{"compound": "fcc Cu(001) / Ni-terminated CsCl-type NiAl(001) junction", "system": "bottom-to-top order, 5:4 surface-cell match, maximum strain 0.7%, 27° twist between close-packed rows of successive crystals", "method": "RPBE", "remark": "the same calculation in r2SCAN missed its lab check; an idealized interface", "work of adhesion (between the lower Cu and the upper NiAl) [J/m²]": 2.15}
{"compound": "bare Ti(0001) surface", "system": "etch step CF4(g) → CF3 (on 3 Ti) + F (on 3 Ti) (CF4 breaking its C-F bond), surface area of 1.19 nm² per cell", "method": "rev-vdW-DF2//r2SCAN+rVV10", "remark": "not checked against measurements; its electronic state is in doubt; r2SCAN+rVV10's magnetism here may be an artefact", "activation barrier (from the adsorbed state) [eV]": 0.58, "transition-state energy (relative to the separated reactants) [eV]": 0.47, "reverse barrier [eV]": 4.01, "overall barrier (largest rise from any state to a later one) [eV]": 0.58}
{"compound": "a free-standing (111) film of 2 cation layers cut from brookite (Pbca) TiO2", "system": "indexed on a 9.2 × 5.4 × 5.1 Å cell, bare", "method": "r2SCAN+rVV10", "remark": "not checked against measurements", "mean bond length in cation layer 1 (counted from the face with the higher vacuum level) [Å]": 1.906, "mean bond length in cation layer 2 (counted from the face with the higher vacuum level) [Å]": 1.887}
{"compound": "amorphous InGaZnO4 of low density (5.24 g/cm³)", "system": "Zn atom (bonded to 4 O; 3.59 Å from the defect) at an O vacancy (charge +2; the missing O was bonded to 1 In, 1 Ga and 1 Zn; nearest metals Zn at 2.2 Å, Ga at 3.0 Å, Zn at 3.4 Å, In at 3.4 Å and Zn at 3.4 Å)", "method": "LAK on r2SCAN geometries", "remark": "such values missed their lab check; a learned potential made the glass; the structure isn't a minimum in HSE06; includes a lasting rearrangement of the glass; the sign means little, as η is near 1", "quadrupole coupling C_Q of ⁶⁷Zn [MHz]": -15.1}
{"compound": "O + Cr system (two neutral atoms in free space)", "system": "lowest state identified, spin-unrestricted SCF", "method": "scalar-relativistic ωB97M-V", "remark": "unlike r2SCAN's", "net number of unpaired spins (0.125 Å apart)": 0.00, "net number of unpaired spins (0.15 Å apart)": 0.00, "net number of unpaired spins (1.2 Å apart)": 2, "net number of unpaired spins (1.3 Å apart)": 2}
{"compound": "α-cristobalite SiO2(101) surface with a coverage of 4.9 F/nm²", "system": "etch step (*O)3SiF + HF(g) → (*O)2SiF2 + *OH (HF breaking the Si-O back bond), simulation cell of 1.63 nm²", "method": "r2SCAN+rVV10", "zero-point correction to the activation barrier (from the adsorbed state) [eV]": -0.06, "zero-point correction to the transition-state energy (relative to the separated reactants) [eV]": 0.01, "zero-point correction to the adsorption energy before reaction [eV]": 0.06, "zero-point correction to the reaction energy (from the separated reactants to the product) [eV]": 0.10}
{"compound": "Si", "system": "(N(Si) + Au(Si)) complex, charge -1, spin 1/2, about Cs symmetry, nucleus: Au with 3 Si at 2.36 to 2.38 Å, part of the defect and with the most spin", "method": "DD-PBE0 on HSE06 geometries", "remark": "transition-metal guests' couplings missed their lab check; the orbital term is left out, and may be large", "isotropic ¹⁹⁷Au hyperfine coupling a [MHz]": -33.0, "axial ¹⁹⁷Au hyperfine coupling b (A∥ = a + 2b) [MHz]": 18.9}
{"compound": "reaction Cu(cod)* + O* → Cu(cyclo[CH2CH2CHCHCH2CHCHCH])* + OH* on Cu(111)", "system": "cod: 1,5-cyclooctadiene", "method": "rev-vdW-DF2", "remark": "this method puts whole depositions too far uphill", "reaction energy (each species adsorbed separately) [eV]": 0.30}
{"compound": "HfCl4/graphene (freestanding)", "system": "associative (non-dissociative) adsorption at 0.77 nm⁻²", "method": "r2SCAN+rVV10", "deformation energy of the surface [eV]": 0.00, "deformation energy of the adsorbate [eV]": 0.00, "interaction energy of the deformed adsorbate and surface [eV]": -0.43, "nonlocal dispersion term of the adsorption energy [eV]": -0.29, "zero-point energy change on adsorption [eV]": 0.01, "highest harmonic wavenumber of the adsorbate [cm-1]": 397}
{"compound": "the reaction SiHCl3* → SiHCl2* + Cl* on Ni/Si-terminated NiSi(111) precovered with 2.6 Si per nm²", "system": "1.16 nm² cell", "method": "harmonic transition-state theory on r2SCAN+rVV10//rev-vdW-DF2", "remark": "the same calculation in rev-vdW-DF2 missed its lab check on clean surfaces' barriers", "log10 of the forward rate constant in s⁻¹ (200 °C)": -1.0, "log10 of the forward rate constant in s⁻¹ (300 °C)": 1.3, "log10 of the forward rate constant in s⁻¹ (400 °C)": 3.0, "log10 of the backward rate constant in s⁻¹ (300 °C, per site at unit coverages)": -5.9, "log10 of the reaction probability per collision from the gas (300 °C)": -11.4}
{"compound": "Pt", "space_group": "No. 225", "system": "free-standing 0.42 nm thick (110) film, thickness 3 ML, temperature 300 K, current direction [1-10], resolved by atomic-sphere weights", "method": "PBEsol", "share of the ballistic conductance (layer 1 from the top) [%]": 30.1, "share of the ballistic conductance (layer 2 from the top) [%]": 39.8}
{"compound": "RuAl(110) (clean surface)", "system": "C atom (in C10H9Ru; bonded to H, 2 C and Ru, and to Ru of the surface) of reacted RuCp2 (split into C10H9Ru (on Al and Ru) and H (on Ru)), adsorption density 1.00 nm⁻²", "method": "PBEsol ΔSCF on r2SCAN+rVV10 geometries", "remark": "its lab check passed, but had no case like this; other products may be lower", "core-level C 1s binding energy (from the Fermi level, calibrated to one measured line) [eV]": 284.63}
{"compound": "ordered Hf0.5Zr0.5O2", "space_group": "No. 7", "system": "V(Zr), polar orthorhombic phase, Hf and Zr in alternate (001) planes, charge -1, spin 1/2, about C1 symmetry, nucleus: Hf with 7 O at 2.02 to 2.24 Å, 4.57 Å from the atom with the most spin", "method": "r2SCAN on HSE06 geometries", "remark": "the state is in doubt", "net spin on the atom (in its Voronoi cell) [electrons]": 0.001}
{"compound": "the gas-phase dissociation CuF(OH) → Cu(OH) + F", "method": "ωB97M-V//ωB97X-D3(BJ)", "remark": "not checked against measurements; the double hybrid and the other functionals disagree", "bond dissociation energy at 0 K [eV]": 3.86}
{"compound": "V_O in TiN(001)/a-Al2O3/TiN(001) with 5.2 additional O/nm²", "system": "in a-Al2O3, 3.9 Å from the outermost atomic plane of the electrode at interface 1, coordinated by 3 Al, 8.6×10¹³ cm⁻²", "method": "LAK", "remark": "one site in one model", "number of Bader electrons that the electrode gains from the defect": 0.88}
{"compound": "SiF2I(a) → SiFI(a) + F(a) on the (110) face of CsCl-prototype RuSi terminated by both Ru and Si", "method": "optB88-vdW//rev-vdW-DF2", "remark": "not checked against measurements", "reaction energy (each species adsorbed separately) [eV]": 0.93}